DFT results

| Compound | Space group | Case | Theory | Remark | Binding energy (positive for attraction) [eV] |
|---|---|---|---|---|---|
| cubic copper (Cu) | Fm-3m | interstitial boron atom paired with a substitutional phosphorus atom on the copper site, supercell of 108 sites, pair distance 4.03 Å, 1 shared host neighbour, B with 6 neighbouring Cu | PBEsol on rescaled r²SCAN geometries | not checked against measurements; the lone B has another site of nearly the same energy | 0.018 |
| cubic aluminum (Al) | Fm-3m | substitutional-interstitial Ru-N pair (Ru on the Al site), supercell of 108 sites, pair distance 4.29 Å, 1 shared host neighbour, N with 4 neighbouring Al | PBEsol on rescaled r²SCAN geometries | not checked against measurements; takes r2SCAN's k-mesh correction, which is too large for this functional; may not be converged with the k-mesh | 0.084 |